Computed values

bond cleavage in adsorbed CH3CHCH yielding CH3CCH* + H* on the Mo/Si termination of tetragonal MoSi2(110); optB88-vdW//rev-vdW-DF2 (remark: the same calculation in rev-vdW-DF2 missed its lab check); activation barrier relative to the adsorbed reactant: 0.33 eV
amorphous InGaZnO4 of low density (5.53 g/cm³), Zn atom (bonded to 4 O; 2.44 Å from the defect) at an O vacancy holding one H (charge +1; as H on metal; the missing O was bonded to 1 Ga and 2 Zn; nearest metals Ga at 1.7 Å, Zn at 1.8 Å, Zn at 2.4 Å, Zn at 3.3 Å and Zn at 3.4 Å); r²SCAN (remark: such values missed their lab check; a learned potential made the glass); ⁶⁷Zn quadrupole coupling constant (C_Q): 27.4 MHz; η (EFG): 0.41
SiMe3(OEt) adsorbed on Co(0001), with a full layer of H in fcc hollows, molecular adsorption, coverage 1.19 nm⁻²; r²SCAN+rVV10; adsorbate net charge from Bader analysis: -0.02 e; Φ(with adsorbate) − Φ(without adsorbate): -0.41 eV; magnitude of the net Hirshfeld spin moment on the adsorbate: 0.00 Bohr magnetons
alpha-cristobalite SiO2 (101) surface, single silanol coverage 4.9 /nm², reaction O-SiMe2(NMe2)* + H → O-SiMe2(NMeCH2)* + H2 (hydrogen abstraction by a radical; following O-H* + SiMe2(NMe2)2 → O-SiMe2(NMe2)* + HNMe2; the grafted Si is bonded to one O of the surface), slab model with a 1.63 nm² lateral cell; HSE06-D3(BJ)//r²SCAN+rVV10 (remark: not checked against measurements); precursor-state adsorption energy before reaction (negative = bound): 0.04 eV; net reaction energy including product desorption, from separated reactants to separated products: -0.29 eV; reaction energy to the adsorbed product state, referenced to the separated reactants, before desorption: -0.34 eV; ΔE_des of the gaseous product: 0.05 eV
the reaction SiClI2* → SiI2* + Cl* on Ru/Si-terminated CsCl-type RuSi(110); r²SCAN+rVV10//rev-vdW-DF2 (remark: not checked against measurements); reaction energy E_rxn, non-interacting separate adsorbates: 1.04 eV
dissociative attachment process e + SiF2I → F + SiFI⁻ in the gas phase; ωB97M-V//ωB97X-D3(BJ) (remark: not checked against measurements); 0 K thermochemical threshold energy: 3.43 eV
amorphous InZnO_x (In/Zn = 1/1), O atom (bonded to 4 In at 2.12 to 2.57 Å), melt-quench model no. 2, without defects; r²SCAN (remark: such values missed their lab check; a learned potential made the glass); NQCC C_Q for ¹⁷O: 2.74 MHz; η (EFG): 0.73
4H-SiC, N-on-C substitution (NC), substitutional site 2b, coordination number 4 with Si ligands, mean bond length at the site 1.88 Å; r²SCAN with HSE06 band edges + a hydrogenic model with r²SCAN's band mass (remark: the host's gap may be too narrow; this method missed its lab check); (+1/0) defect level above the top of the valence band: 3.09 eV; (+1/0) defect level below the bottom of the conduction band: 0.05 eV [measured: SiC (4H, P63mc): defect level below the conduction band = 47 meV (single crystal, for N, donor, hexagonal site, Nd = 1.2e17 cm-3, photoconductivity), defect level below the conduction band = 100 meV, or 0.1 eV (for N, donor)]
amorphous mixed oxide of indium, gallium and zinc in the atomic proportions 3:1:2, O atom (bonded to 1 In, 1 Ga and 2 Zn; 2.79 Å from the defect) at an O vacancy holding two H (charge +2; as one H on metal and a hydroxyl; the missing O was bonded to 1 In, 1 Ga and 2 Zn; nearest metals Zn at 1.7 Å, Ga at 2.0 Å, Zn at 2.1 Å, In at 3.0 Å and Ga at 3.4 Å); r²SCAN (remark: not checked against measurements; a learned potential made the glass; includes a lasting rearrangement of the glass; without the cell's charged background, about 0.2 eV higher per unit of positive charge; with the core hole its sign may differ); initial-state O 1s core-level binding energy shift relative to the O average in the defect-free film: 0.53 eV; initial-state O 1s core-level shift (CLS) from the same atom's binding energy in the pristine structure: 0.05 eV
adsorbate-free MgO(100), reaction Mg* + H(Me2amd)(g) → Mg(Me2amd)* + H* (on O) (Me2amd = N,N'-dimethylacetamidinate) at a top Mg atom (originally bonded to 5 O), periodic surface cell, 1.41 nm² in area; HSE06-D3(BJ)//r²SCAN+rVV10 (remark: not checked against measurements; a state may be metastable); reaction energy of ligand uptake: -1.10 eV
a free-standing (100) film of 8 cation layers cut from tetragonal (P42/nmc) Hf0.5Zr0.5O2, indexed on a 3.6 × 3.6 × 5.2 Å cell, Hf and Zr in alternate planes, with 4 H2O taken up on each face per 37 Å² cell; r²SCAN+rVV10 (remark: the same calculation in HSE06 missed its lab check; some molecules are loosely bound and turn easily; sensitive to the arrangement of H; the k-mesh can miss a band edge); bulk-referenced ionization potential (average of the two surfaces): 7.37 eV
Al2Y (Fd-3m), interstitial Al; RPBE + dilute-defect thermodynamics (remark: not checked against measurements; a host atom left its site as it relaxed); low-T effective defect formation energy, E_f^eff, for the on-stoichiometry crystal: 3.56 eV